Within SevenNet-0 (machine-learned potential), Zn3GaAlO6 (R3m) is found to have a formation enthalpy of -1.84 eV atom⁻¹. La2Ru6InSi3 (Pmm2) was studied in DFT-PBE (remark: doubtful: it includes the strain energy of another functional's geometry), where its formation enthalpy equals -0.37 eV atom⁻¹. 8H-SiC (P63mc) (started as P63mc (form 1)) was studied in PET-OMAD-S (machine-learned potential), where its formation enthalpy equals -0.27 eV atom⁻¹. In the lab, SiC (3C, F-43m) shows a formation enthalpy of -0.325 eV/atom (298 K). ordered GaSe0.5S0.5 (R3m) was studied in SCAN (remark: doubtful: it includes the strain energy of another functional's geometry), where its formation enthalpy equals -0.66 eV atom⁻¹. YGaAl2N4 (P3m1) was studied in PET-MAD-S 1.6 (machine-learned potential), where its formation enthalpy equals -1.25 eV atom⁻¹. ordered PbS0.5Se0.5 (R-3m) (initial symmetry R-3m) was studied in DFT-PBEsol (remark: doubtful: it includes the strain energy of another functional's geometry), where its formation enthalpy equals -0.54 eV atom⁻¹. NiIn3 (Immm) was studied in DFT-PBEsol, where its formation enthalpy equals -0.05 eV atom⁻¹. TaIrCo2 (P4/mmm) was studied in DFT-PBEsol, where its formation enthalpy equals -0.42 eV atom⁻¹.